HSE06 gives complex of one oxygen vacancy and 2 hydrogen atoms near the m-HfO$_{2}$(001)/a-SiO$_{2}$ interface (interface 1, 5.9 Å deep in the monoclinic HfO$_{2}$) (remark: one site in one model; its depth differs with its charge; not checked against measurements) a binding energy (positive if bound) relative to 2 separate atoms of interstitial H 4.7 Å into the monoclinic HfO2 (Fermi level at mid-gap of monoclinic HfO2) of 1.95 eV.
rev-vdW-DF2 gives the band of the umbrella of CH3 bonded to Si (3 modes per cell) at the reacting site after the step SiMe3(NMe2) → SiMe3* + NMe2* on bare α-quartz SiO$_{2}$(0001), closed by siloxane bridges (1.4 nm² supercell) (remark: such values missed their lab check in r2SCAN+rVV10; the product may have lower forms) an intensity-weighted band centre (harmonic) of 1237 1/cm.
r2SCAN+rVV10//rev-vdW-DF2 predicts that Si$_{2}$Cl$_{6}$* on iPr-DAD-precovered Si-terminated CoSi$_{2}$(111) (0.7 iPr-DAD per nm²) (1.49 nm² cell, iPr-dad: 1,4-diisopropyl-1,4-diazabutadiene) (remark: the same calculation in rev-vdW-DF2 missed its lab check on clean surfaces; the clean surface's cell may differ in width) has an E$_{ads}$ − E$_{ads}$(clean surface), positive if weaker of -0.19 eV.
r²SCAN predicts that an O atom (bonded to 1 In and 3 Zn; to 1 In and 2 Zn without the defect; 2.78 Å from the defect) at interstitial H (charge -1; as a hydroxyl; nearest metals Zn at 2.4 Å, Zn at 2.4 Å, Zn at 2.6 Å, Zn at 2.8 Å and In at 2.9 Å) in indium zinc oxide (amorphous, 1 In per 5 Zn) (remark: such values missed their lab check; a learned potential made the glass; it may ionize in a larger cell; metals trap two of the electrons, and in HSE06 such forms are almost never as stable as charge +1) has a C_Q(¹⁷O) of 2.65 MHz and a quadrupolar asymmetry of 0.36.
rev-vdW-DF2 gives SiH$_{2}$Cl$_{2}$ on Co/Si-terminated CoSi(100) + 3.2 Me-amd/nm² precoverage (1.56 nm² cell, Me-amd: N,N'-dimethylacetamidinate) (remark: this method missed its lab check on clean surfaces; it may split as it lands; an adsorbed state may be short-lived; the layer has a lower arrangement that the search missed; the clean surface's cell may differ in width; it binds differently on the clean surface) an E$_{ads}$ − E$_{ads}$(clean surface), positive if weaker of 1.22 eV.
r2SCAN on r2SCAN+rVV10 geometries gives intact adsorbed HNMe2 on clean monoclinic HfO$_{2}$(001) slab (adsorbed at an areal density of 0.95/nm²) (remark: the surface is metastable, as it has a lower form) a change in vacuum level on adsorption (after minus before) of -0.99 eV.
r²SCAN predicts that a Ga atom (with a share of the trapped electrons; neighbours O at 1.87, 1.88 and 1.91 Å; nearest metal Ga at 2.43 Å; 2.99 Å from the defect) at interstitial H (charge -1; as a hydroxyl; nearest metals Ga at 2.4 Å, Ga at 2.5 Å, Ga at 2.8 Å, Ga at 3.0 Å and Ga at 3.2 Å) in amorphous Ga-Zn oxide (Ga:Zn = 5:1) (remark: not checked against measurements; a learned potential made the glass; metals trap two of the electrons; includes a lasting rearrangement of the glass; without the cell's charged background, about 0.2 eV higher per unit of positive charge; with the core hole its sign may differ) has an initial-state contribution to the Ga 1s binding energy shift from the average over Ga atoms in the defect-free film of -0.72 eV and an initial-state ΔBE(Ga 1s) vs. the same atom without the defect of -0.13 eV.
r2SCAN on r2SCAN+rVV10 geometries gives a C atom (bonded to 2 H, O and C; one of 3 alike) of intact adsorbed (3-aminopropyl)triethoxysilane on clean Mo(110) (adsorbed at an areal density of 0.65/nm²) a C Bader charge (ground state) of 0.39 e, a final-state Bader charge of C, including the core-hole charge of -0.66 e, an extra electrons in the adsorbate's Bader volumes with the core hole relative to the ground state (overestimate of charge transfer) of 0.62 and a max–min spread in initial-state C 1s chemical shifts among like atoms of 0.15 eV.